{"formula": "lanthanum–platinum neutral-atom pair in isolation", "case": "lowest-energy state found, classical scattering from the repulsive branch, as a function of c.m. collision energy", "xc": "scalar-relativistic Hartree-Fock", "remark": "not checked against measurements", "diffusion cross section at 100 eV [Å²]": 5.61, "diffusion cross section at 300 eV [Å²]": 3.82, "diffusion cross section at 1000 eV [Å²]": 2.28, "diffusion cross section at 3000 eV [Å²]": 1.29}
{"formula": "gallium(III) phosphide", "sg": "F-43m", "case": "In_Ga at the (111) CTB, rotation twin, q = 0, ΔE = E(defect at twin) − E(defect in bulk)", "xc": "PBEsol on rescaled r2SCAN geometries (VASP)", "remark": "not checked against measurements", "relative energy of the site in a hexagonally stacked layer 1.2 Å from the fault centre towards the anion-terminated face [eV]": -0.023, "segregation energy in a cubic-stacked layer 2.0 Å from the fault centre towards the cation face [eV]": -0.010}
{"formula": "amorphous SiO₂ with 4.1 OH per 100 Å² of surface", "case": "reaction O-H* + Hf(MeCp)2Me(OMe) → O-Hf(MeCp)2Me* + MeOH (Hf(MeCp)2Me(OMe) = methoxo(methyl)bis(methylcyclopentadienyl)hafnium) at a full inhibitor layer of bis(dimethylamino)dimethylsilane (bound by SiMe2(NMe2)2 + H* → SiC4H12N* + C2H7N; 2.1 per nm²), lateral cell area 1.45 nm², under 10 Pa of gas", "xc": "transition-state theory on r2SCAN+rVV10", "remark": "not checked against measurements; one patch of a glass that a learned potential made; the slab has a lower form; with estimated vibrations", "log10(r_net / s⁻¹) per site at 150 °C, competing reactions neglected": -13.2, "log10(r_net / s⁻¹) per site at 250 °C, competing reactions neglected": -11.8, "log10(r_net / s⁻¹) per site at 350 °C, competing reactions neglected": -10.8}
{"formula": "a-InGaZnO₄ (cooling rate 270 K/ps)", "case": "In atom (bonded to 5 O; 3.92 Å from the defect) at an O vacancy (charge 0; the missing O was bonded to 1 In and 2 Ga; nearest metals Ga at 1.7 Å, In at 2.0 Å, Ga at 2.1 Å, Ga at 3.0 Å and Zn at 3.3 Å)", "xc": "r2SCAN meta-GGA", "remark": "not checked against measurements; a learned potential made the glass; with the core hole its sign may differ", "In 1s XPS binding energy shift (initial-state approximation) referenced to the mean of all In sites in the defect-free film [eV]": -0.04, "initial-state chemical shift of the In 1s XPS binding energy from the same atom's defect-free value [eV]": -0.06}
{"formula": "alpha-gallium(III) nitride", "case": "Re-on-Ga substitution, total magnetic moment 1 μB for q = +3 and 2 μB for q = +2", "xc": "DD-r2SCAN", "remark": "such values missed their lab check", "energy released on relaxing charge state +3 from the equilibrium geometry of charge state +2 to its own [eV]": 0.62, "HR factor, q = +3, starting at the q = +2 geometry": 11, "effective phonon energy at charge +3, +3/+2 configuration coordinate [meV]": 50, "energy released on relaxing charge state +2 from the equilibrium geometry of charge state +3 to its own [eV]": 0.64, "HR factor, q = +2, starting at the q = +3 geometry": 11, "effective phonon energy at charge +2, +3/+2 configuration coordinate [meV]": 51}
{"formula": "Al3 cluster adsorbed on clean TiN(100)", "case": "most stable configuration found, no reaction with the surface", "xc": "DFT (PBEsol)", "remark": "the same calculation in r2SCAN+rVV10 missed its lab check", "binding energy per atom relative to isolated adatoms (positive = bound) [eV]": 0.49, "adatom detachment energy (one atom, final state an isolated adatom) [eV]": 0.64, "E_form per atom (vs. bulk metal) [eV]": 0.51, "per-atom atomisation energy of the adsorbed cluster into gas-phase atoms, leaving the clean slab [eV]": 3.30}
{"formula": "AlCl₃* on Mo(111)", "xc": "optB88-vdW//rev-vdW-DF2", "remark": "the same calculation in rev-vdW-DF2 missed its lab check", "adsorption energy E_ads (negative = bound) [eV]": -3.83, "energy of formation from Al(s), HCl(g) and H₂(g) [eV]": -7.11}
{"formula": "a free-standing (010) film of 6 cation layers cut from polar orthorhombic (Pca21) Hf0.5Zr0.5O2", "case": "polar axis c, Hf and Zr in alternate planes, at +3% biaxial strain, bare", "xc": "HSE06 on r2SCAN+rVV10 geometries", "remark": "this method missed its lab check; the k-mesh can miss a band edge", "E_vac − E_VBM(bulk) averaged over both surfaces [eV]": 8.69}
{"formula": "the gas-phase dissociative electron attachment e⁻ + CoH(chd) → Co(chd)⁻ + H", "case": "chd: 1,3-cyclohexadiene", "xc": "r2SCAN-D4//ωB97X-D3(BJ)", "remark": "not checked against measurements; a ground state's spin is unsure", "thermochemical threshold at 0 K [eV]": 2.61}
{"formula": "asymmetric 48.9° grain boundary (1 -4 0)/(-10 -2 7) (Σ51) in CsCl-type RuAl", "xc": "r2SCAN meta-GGA", "remark": "without spin, though a magnetic state lies lower", "area-normalised excess volume [Å]": 0.34, "shortest Al–Al interatomic distance [Å]": 2.57, "shortest Al-Ru contact [Å]": 2.29, "shortest Ru–Ru interatomic distance [Å]": 2.46}
{"formula": "rhombohedral YOF", "sg": "R-3m", "case": "Si on O's site", "xc": "r2SCAN meta-GGA", "number of unpaired electrons per defect of charge -3": 1, "number of unpaired electrons per defect of charge -4": 0.0}
{"formula": "CoAl", "sg": "Pm-3m", "case": "interstitial O, under 1 bar of O2, if no compound forms", "xc": "RPBE on rescaled r2SCAN geometries", "remark": "not checked against measurements; run without spin, though r2SCAN would give the crystal moments", "common logarithm of the equilibrium O-to-host atom ratio in solid solution at 100 °C": -9.5, "common logarithm of the equilibrium O-to-host atom ratio in solid solution at 400 °C": -7.1, "common logarithm of the equilibrium O-to-host atom ratio in solid solution at 800 °C": -5.9}